First-principles data

HSE06 on r2SCAN+rVV10 geometries run on substitutional Ta on the Li site at the 180° (112̄0) domain wall of LiTaO₃ (R3c), Y-wall geometry, charge state +4, defect at (0.25, 0.25, 0.25) in the paraelectric parent's rhombohedral setting, one defect per 81 Å² of wall area (remark: not checked against measurements; the periodic cell distorts the wall's potential step; uncorrected for its images' field, which can attract the wall) finished: binding energy to the wall (positive if they attract) = 0.041 eV, size of its energy difference between the two domains = 0.000 eV
PBEsol on r2SCAN+rVV10 geometries run on V_O at the 180° (010) domain wall in orthorhombic Pca2_1 Hf₀.₅Zr₀.₅O₂, with the tetragonal pattern reversed and the polar layers in register, which is locally Pbca, cations ordered in planes that alternate along c, charge 0, defect at (0.25, 0.75, 0.25) of the non-polar parent's cell, 3-fold O site, one defect per 53 Å² of wall (remark: not checked against measurements) finished: binding energy to the wall (positive if they attract) = 0.017 eV, size of its energy difference between the two domains = 0.000 eV
LDA on r2SCAN+rVV10 geometries run on Y_Hf–V_O pair at the 180° domain wall lying in the (010) plane of the polar o-phase (Pca2₁) of HfO₂, tetragonal mode flipped at the wall with zero polar-layer shift (local Pbca stacking), total defect charge +1, sites (0, 0, 0) and (0.25, -0.25, 0.25) of the nonpolar prototype cell, 3-fold O site, areal pair density 1/(53 Å²) (remark: not checked against measurements; uncorrected for its images' field, which can attract the wall) finished: binding energy to the wall (positive if they attract) = 0.026 eV, size of its energy difference between the two domains = 0.000 eV
r2SCAN+rVV10 run on wurtzite AlN with Ge replacing Al at the 180° domain wall on (112̄0), armchair polarity inversion boundary, +1 charge state, one defect for every 107 Å² of boundary (remark: not checked against measurements; uncorrected for its images' field, which can attract the wall) finished: binding energy to the wall (positive if they attract) = -0.012 eV, size of its energy difference between the two domains = 0.000 eV
PBEsol on r2SCAN+rVV10 geometries run on wurtzite AlN with O replacing N at the 180° domain wall on (213̄0), IDB* wall with kinks 2½ cells apart that move as it steps, under +4% biaxial strain transverse to the polar axis, one defect of charge +1 per 83 Å² of wall (remark: not checked against measurements; uncorrected for its images' field, which can attract the wall) finished: binding energy to the wall (positive if they attract) = 0.097 eV, size of its energy difference between the two domains = 0.000 eV
HSE06 on r2SCAN+rVV10 geometries run on vacant O site at the (100)-oriented 180° domain wall in tetragonal-phase PbTiO₃, coherently strained on SrTiO₃, defect in the +2 charge state at (0.5, 0.5, 0) of the non-polar reference cell, areal defect density on the wall 1/145 Å⁻² (remark: not checked against measurements; uncorrected for its images' field, which can attract the wall) finished: binding energy to the wall (positive if they attract) = 0.383 eV, size of its energy difference between the two domains = 0.000 eV
r2SCAN on r2SCAN+rVV10 geometries run on Al_Hf–V_O pair at the 180° domain wall lying in the (010) plane of the polar o-phase (Pca2₁) of Hf₀.₅Zr₀.₅O₂, with the tetragonal pattern reversed and the polar layers in register, which is locally Pbca, cations ordered in planes that alternate along c, charge +1, defect at (0, 0, 0) and (0.25, -0.25, 0.25) of the non-polar parent's cell, 3-fold O site, one defect per 53 Å² of wall (remark: not checked against measurements; uncorrected for its images' field, which can attract the wall) finished: binding energy to the wall (positive if they attract) = -0.001 eV, size of its energy difference between the two domains = 0.000 eV
LDA on r2SCAN+rVV10 geometries run on V_O at the 180° (010) domain wall in orthorhombic Pca2_1 HfO₂, wall without tetragonal-mode reversal or polar-layer shift, one q = 0 defect per 53 Å² of wall, located at (0.25, 0.25, 0.25) in the non-polar parent cell, 4-fold O site (remark: not checked against measurements) finished: binding energy to the wall (positive if they attract) = -0.002 eV, size of its energy difference between the two domains = 0.002 eV
HSE06 on r2SCAN+rVV10 geometries run on Sr in place of Pb at the head-to-tail 90° domain wall on (101) in tetragonal PbTiO3, charge 0, defect at (0, 0, 0) of the non-polar parent's cell, one defect per 89 Å² of wall (remark: not checked against measurements) finished: binding energy to the wall (positive if they attract) = 0.024 eV, size of its energy difference between the two domains = 0.001 eV
HSE06 on r2SCAN+rVV10 geometries run on Al in place of Hf paired with a vacancy of O at the 180° domain wall on (010) in polar orthorhombic (Pca21) HfO2, with the tetragonal pattern reversed and the polar layers in register, which is locally Pbca, charge +1, defect at (0, 0, 0) and (0.25, -0.25, 0.25) of the non-polar parent's cell, 3-fold O site, one defect per 53 Å² of wall (remark: not checked against measurements; uncorrected for its images' field, which can attract the wall) finished: binding energy to the wall (positive if they attract) = -0.004 eV, size of its energy difference between the two domains = 0.345 eV
PBEsol on r2SCAN+rVV10 geometries run on B in place of Al at the 180° domain wall on (21-30) in wurtzite AlN, an IDB* with a kink every 2½ cells, whose step moves those kinks, at -2% biaxial strain across the polar axis, charge 0, one defect per 81 Å² of wall (remark: not checked against measurements) finished: binding energy to the wall (positive if they attract) = 0.287 eV, size of its energy difference between the two domains = 0.000 eV
LDA on r2SCAN+rVV10 geometries run on Ba in place of Hf at the 180° domain wall on (010) in polar orthorhombic (Pca21) Hf0.5Zr0.5O2, with the tetragonal pattern reversed and the polar layers in register, which is locally Pbca, cations ordered in planes that alternate along c, charge -2, defect at (0, 0, 0) of the non-polar parent's cell, one defect per 53 Å² of wall (remark: not checked against measurements; uncorrected for its images' field, which can attract the wall) finished: binding energy to the wall (positive if they attract) = 0.153 eV, size of its energy difference between the two domains = 0.000 eV
PBEsol on r2SCAN+rVV10 geometries run on Ta in place of Hf paired with N in place of O at the 180° domain wall on (010) in polar orthorhombic (Pca21) HfO2, tetragonal mode flipped at the wall with zero polar-layer shift (local Pbca stacking), total defect charge 0, sites (0, 0, 0) and (0.25, -0.25, 0.25) of the nonpolar prototype cell, 3-fold O site, areal pair density 1/(53 Å²) (remark: not checked against measurements) finished: binding energy to the wall (positive if they attract) = 0.081 eV, size of its energy difference between the two domains = 0.000 eV
LDA on r2SCAN+rVV10 geometries run on Mg in place of Ga at the 180° domain wall on (10-10) in wurtzite GaN, the zigzag inversion boundary IDB*, charge -1, one defect per 197 Å² of wall (remark: not checked against measurements; uncorrected for its images' field, which can attract the wall) finished: binding energy to the wall (positive if they attract) = 0.103 eV, size of its energy difference between the two domains = 0.000 eV
LDA on r2SCAN+rVV10 geometries run on substitutional N_O defect at the (010) 180° domain wall of Pca2_1 HfO₂, with the tetragonal pattern kept and the polar layers in register, at -1% biaxial strain across the polar axis, charge -1, defect at (0.25, 0.25, 0.25) of the non-polar parent's cell, 4-fold O site, one defect per 53 Å² of wall (remark: not checked against measurements; uncorrected for its images' field, which can attract the wall) finished: binding energy to the wall (positive if they attract) = 0.012 eV, size of its energy difference between the two domains = 0.001 eV
r2SCAN+rVV10 run on substitutional W on the Nb site at the 180° (112̄0) domain wall of LiNbO₃ (R3c), Y-wall geometry, charge state +1, defect at (0.5, 0.5, 0.5) in the paraelectric parent's rhombohedral setting, one defect per 82 Å² of wall area (remark: not checked against measurements; uncorrected for its images' field, which can attract the wall) finished: binding energy to the wall (positive if they attract) = 0.034 eV, size of its energy difference between the two domains = 0.000 eV
LDA on r2SCAN+rVV10 geometries run on Si in place of Al paired with C in place of N at the 180° domain wall on (11-20) in wurtzite AlN, the armchair inversion boundary, charge 0, defect at (0.333, 0.667, 0) and (-0.333, 0.333, 0) of the non-polar parent's cell, one defect per 107 Å² of wall (remark: not checked against measurements) finished: binding energy to the wall (positive if they attract) = 0.034 eV, size of its energy difference between the two domains = 0.000 eV
LDA on r2SCAN+rVV10 geometries run on Zr in place of Hf at the 180° domain wall on (010) in polar orthorhombic (Pca21) HfO2, with the tetragonal pattern reversed and the polar layers in register, which is locally Pbca, at +1% biaxial strain across the polar axis, charge 0, defect at (0, 0, 0) of the non-polar parent's cell, one defect per 53 Å² of wall (remark: not checked against measurements) finished: binding energy to the wall (positive if they attract) = 0.002 eV, size of its energy difference between the two domains = 0.000 eV
r2SCAN on r2SCAN+rVV10 geometries run on substitutional Si_Hf defect at the (010) 180° domain wall of Pca2_1 HfO₂, sign-flipped tetragonal distortion, zero polar-layer shift, Pbca-like at the wall, q = 0, defect at x = 0, y = 0, z = 0 of the nonpolar parent cell, areal density 1/(53 Å²) on the wall (remark: not checked against measurements) finished: binding energy to the wall (positive if they attract) = 0.009 eV, size of its energy difference between the two domains = 0.001 eV
LDA on r2SCAN+rVV10 geometries run on vacant O site at the (100)-oriented 180° domain wall in tetragonal-phase BaTiO₃, coherently strained on SrTiO₃, defect in the +2 charge state at (0.5, 0.5, 0) of the non-polar reference cell, areal defect density on the wall 1/65 Å⁻² (remark: not checked against measurements; the defect partly reverses its neighbours; uncorrected for its images' field, which can attract the wall) finished: binding energy to the wall (positive if they attract) = 0.038 eV, size of its energy difference between the two domains = 0.001 eV
LDA on r2SCAN+rVV10 geometries run on wurtzite AlN with Mg replacing Al at the 180° domain wall on (213̄0), IDB* inversion domain boundary, kinks every 2½ unit cells, wall step by motion of these kinks, defect charge -1, 1 defect per 123 Å² of wall (remark: not checked against measurements; uncorrected for its images' field, which can attract the wall) finished: binding energy to the wall (positive if they attract) = 0.079 eV, size of its energy difference between the two domains = 0.000 eV
LDA on r2SCAN+rVV10 geometries run on Fe in place of Ti paired with a vacancy of O at the head-to-tail 90° domain wall on (101) in tetragonal PbTiO3, charge +1, defect at (0.5, 0.5, 0.5) and (0.5, 0.5, 0) of the non-polar parent's cell, one defect per 89 Å² of wall (remark: not checked against measurements; the periodic cell distorts the wall's potential step; uncorrected for its images' field, which can attract the wall) finished: binding energy to the wall (positive if they attract) = 0.193 eV, size of its energy difference between the two domains = 0.235 eV
LDA on r2SCAN+rVV10 geometries run on Gd_Hf–V_O pair at the 180° domain wall lying in the (010) plane of the polar o-phase (Pca2₁) of Hf₀.₅Zr₀.₅O₂, with the tetragonal pattern reversed and the polar layers in register, which is locally Pbca, cations ordered in planes that alternate along c, charge +1, defect at (0, 0, 0) and (0.25, -0.25, 0.25) of the non-polar parent's cell, 3-fold O site, one defect per 53 Å² of wall (remark: not checked against measurements; uncorrected for its images' field, which can attract the wall) finished: binding energy to the wall (positive if they attract) = 0.044 eV, size of its energy difference between the two domains = 0.001 eV
PBEsol on r2SCAN+rVV10 geometries run on Sc_Al–V_N pair at the 180° domain wall lying in the (213̄0) plane of wurtzite AlN, stepped IDB* (a kink each 2½ cells), propagating through movement of those kinks, net defect charge +1, defect coordinates (0.333, 0.667, 0) and (0.667, 0.333, 0) referred to the cell of the nonpolar parent phase, one defect in each 82 Å² of wall (remark: not checked against measurements; uncorrected for its images' field, which can attract the wall) finished: binding energy to the wall (positive if they attract) = 0.364 eV, size of its energy difference between the two domains = 0.000 eV
HSE06 on r2SCAN+rVV10 geometries run on a proton bound to O at the 180° domain wall on (100) in tetragonal BaTiO3, with a and b clamped to SrTiO3, charge +1, defect at (0.5, 0.5, 0) of the non-polar parent's cell, one defect per 65 Å² of wall (remark: not checked against measurements; uncorrected for its images' field, which can attract the wall) finished: binding energy to the wall (positive if they attract) = 0.031 eV, size of its energy difference between the two domains = 0.001 eV